We ran DFT (r2SCAN) on a neutral N vacancy in HfScLi2N3 (P21/c) (N-rich) and found that its defect formation enthalpy ΔH_f is 4.35 eV.
When a neutral Sb vacancy in Sc6RuSb2 (P-62m) (Sb-rich) is calculated with DFT (r2SCAN), the defect formation enthalpy ΔH_f is 3.81 eV.